{"formula": "V_O near the a-SiO2/a-InGaZnO4 interface", "case": "depth in a-SiO2 = 5.6 Å, relative to interface 2", "xc": "TASK", "remark": "one site in one model; one charge is only metastable; the same calculation in HSE06 missed its lab check", "(+2/+1) charge transition level above the VBM of amorphous InGaZnO4 [eV]": 2.84, "(+1/0) charge transition level above the VBM of amorphous InGaZnO4 [eV]": -0.02}
{"formula": "substitutional N on an O site near the amorphous Al2O3/amorphous InGaZnO4 interface", "case": "site in the amorphous InGaZnO4 film, 0.6 Å off interface 2, bonds to 1 aluminum, 1 gallium and 1 indium", "xc": "HSE06", "remark": "one site in one model; a metastable level; the glass itself may hold the carrier; includes a wider rearrangement of the stack; not converged with the cell's size; an unsure charge correction; its depth differs with its charge; this method missed its lab check", "(+5/+4) charge transition level above the VBM of amorphous InGaZnO4 [eV]": 1.95, "E_CBM(a-InGaZnO4) − ε(+5/+4) [eV]": 0.67, "(+5/+4) charge transition level above the VBM of amorphous Al2O3 [eV]": 1.83, "E_CBM(a-Al2O3) − ε(+5/+4) [eV]": 3.61, "(+4/+3) charge transition level above the VBM of amorphous InGaZnO4 [eV]": 2.55, "E_CBM(a-InGaZnO4) − ε(+4/+3) [eV]": 0.07}